First-principles data

| Compound | Space group | Case | Functional | Remark | a_iso(⁹¹Zr) [MHz] |
|---|---|---|---|---|---|
| monoclinic zirconium(IV) oxide | P21/c | (H_i + La_Zr) complex, charge +1, spin 1/2, about C1 symmetry, nucleus: Zr with 7 O at 2.01 to 2.37 Å, 2.13 Å from the atom with the most spin | HSE06 | a lower, rearranged state exists; the isotropic part is numerically unsure by about 3 MHz; the isotropic part lacks core polarization | 16.1 |